Calculations on cubic RuTiSr₂O₆ (space group Fm3̄m, no. 225) with HSE06 yield a cell volume per atom of 11.9 Å^3/atom.